DFT results

| Compound | Space group | Theory | Colour CIELAB (L*) | Colour CIELAB (a*) | Colour CIELAB (b*) | Colour CIELAB (C*) |
|---|---|---|---|---|---|---|
| Y-Pt-Ga compound YPt2Ga | #194 | r2SCAN meta-GGA | 76 | 4 | 4 | 5 |
| barium palladium tin sulfide BaPd2SnS4 | #121 | r2SCAN meta-GGA | 59 | 1 | 5 | 5 |
| iridium platinum germanide IrPt3Ge4 | #6 | r2SCAN meta-GGA | 75 | 0.00 | -2 | 2 |
| Ta4GaSiC2 | P-6m2 | r2SCAN meta-GGA | 77 | 2 | 7 | 7 |
| yttrium iridium germanide YIrGe2 | #71 | r2SCAN meta-GGA | 71 | 1 | -1 | 1 |
| Pd-Pt-Ag compound PdPtAg2 | #160 | r2SCAN meta-GGA | 81 | 2 | 6 | 6 |
| TiNbMn4 | R3m | r2SCAN meta-GGA | 81 | -2 | 4 | 4 |
| Hf-In compound Hf3In4 | #127 | r2SCAN meta-GGA | 81 | -4 | 1 | 4 |
| V-W-Mo compound VWMo6 | #123 | r2SCAN meta-GGA | 81 | 1 | 0.00 | 1 |
| TiZn2Ga | P4/mmm | r2SCAN meta-GGA | 76 | -3 | 5 | 6 |
| Ni-Rh-Zn compound Ni6RhZn | #123 | r2SCAN meta-GGA | 86 | 0.00 | 3 | 3 |
| Sr-Ni-In compound SrNiIn5 | #123 | r2SCAN meta-GGA | 87 | -1 | 1 | 1 |
| Ca-Ni-Sn compound CaNi2Sn | #166 | r2SCAN meta-GGA | 71 | -3 | -4 | 5 |
| calcium scandium indium oxide Ca2ScInO | #123 | r2SCAN meta-GGA | 75 | 1 | 7 | 7 |
| Y4IrGe3 | Pmm2 | r2SCAN meta-GGA | 73 | 4 | 4 | 6 |
| Ca-Mg-Ag compound Ca2Mg5Ag4 | #69 | r2SCAN meta-GGA | 89 | 0.00 | 4 | 4 |
| Ba-Au-Zn-Al compound Ba2AuZn4Al3 | #115 | r2SCAN meta-GGA | 81 | 3 | 6 | 7 |
| La-Cu-Ga compound LaCu5Ga2 | #71 | r2SCAN meta-GGA | 84 | 4 | 13 | 14 |
| Ba-Rh-Pd-In compound Ba6RhPdIn | #149 | r2SCAN meta-GGA | 72 | 2 | 7 | 7 |
| hafnium(IV) telluride (HfTe2) | #166 | r2SCAN+rVV10 | 72 | 3 | 30 | 30 |
| CaPtIn6 | P4/mmm | r2SCAN meta-GGA | 84 | 0.00 | -2 | 2 |
| Ba-Mg-Au-Sn compound BaMg2Au2Sn2 | #166 | r2SCAN meta-GGA | 73 | -1 | -5 | 5 |
| titanium tantalum carbide Ti2Ta2C3 | #12 | r2SCAN meta-GGA | 75 | -1 | 3 | 3 |
| scandium nickel phosphide Sc2Ni6P5 | #139 | r2SCAN meta-GGA | 73 | 2 | 3 | 4 |